Simulation summary

- lutetium tritelluride (Cmcm, No. 63): DFT-LDA volume 27.6 Å^3/atom
- P2-type sodium cobalt oxide: r²SCAN+U volume 9.3 Å^3/atom